According to mBJ, a neutral Al vacancy (VAl) (6-fold site) in YAl3O6 (yttrium aluminum oxide) (space group C2/m) (supercell size: 30 atoms) has a net spin magnetization integrated over the cell of 3 μB and a largest atomic spin magnetic moment of 0.584 μB.